Computed values

Formula  Symmetry  System  Functional  Remark  Result
Mg2BN2F  P-6m2, #187  face: (0 0 1)  r2SCAN+rVV10  -  mean surface energy of the equilibrium shape 1.04 J/m²; share of the equilibrium shape on its main form of face 60 %; flatness of the equilibrium shape 1.12; elongation of the equilibrium shape 1; sphericity of the equilibrium shape 0.85; formation energy of a 5 nm particle -1.661 eV per atom
La3SnN  Pm-3m, #221  -  r²SCAN  -  mean surface energy of the equilibrium shape 0.88 J/m²; share of the equilibrium shape on its main form of face 41 %; flatness of the equilibrium shape 1; elongation of the equilibrium shape 1; sphericity of the equilibrium shape 0.96; formation energy of a 5 nm particle -0.962 eV per atom
Hf10Ga3Pb2C6  P-6m2, #187  -  r²SCAN  -  mean surface energy of the equilibrium shape 0.41 J/m²; share of the equilibrium shape on its main form of face 85 %; flatness of the equilibrium shape 10.16; elongation of the equilibrium shape 1; sphericity of the equilibrium shape 0.43
AgAsSe2  C2/c, #15  -  r2SCAN+rVV10  with most of the surface rearranged  mean surface energy of the equilibrium shape 0.43 J/m²; share of the equilibrium shape on its main form of face 29 %; flatness of the equilibrium shape 1.02; elongation of the equilibrium shape 1.37; sphericity of the equilibrium shape 0.93; formation energy of a 5 nm particle -0.058 eV per atom
ScIn2W2N4  R-3m, #166  -  r2SCAN+rVV10  -  mean surface energy of the equilibrium shape 1.04 J/m²; share of the equilibrium shape on its main form of face 55 %; flatness of the equilibrium shape 2.77; elongation of the equilibrium shape 1; sphericity of the equilibrium shape 0.76; formation energy of a 5 nm particle -0.707 eV per atom
LiAl3  P63/mmc, #194  -  r²SCAN  -  mean surface energy of the equilibrium shape 0.78 J/m²; share of the equilibrium shape on its main form of face 38 %; flatness of the equilibrium shape 1; elongation of the equilibrium shape 1.15; sphericity of the equilibrium shape 0.94; formation energy of a 5 nm particle 0.041 eV per atom
GeMoO5  P4/n, #85  -  r²SCAN  -  mean surface energy of the equilibrium shape 0.43 J/m²; share of the equilibrium shape on its main form of face 53 %; flatness of the equilibrium shape 4.19; elongation of the equilibrium shape 1; sphericity of the equilibrium shape 0.68; formation energy of a 5 nm particle -1.847 eV per atom
NaCaReO5  P4/nmm, #129  -  r²SCAN  -  mean surface energy of the equilibrium shape 0.35 J/m²; share of the equilibrium shape on its main form of face 53 %; flatness of the equilibrium shape 2.21; elongation of the equilibrium shape 1; sphericity of the equilibrium shape 0.83; formation energy of a 5 nm particle -2.271 eV per atom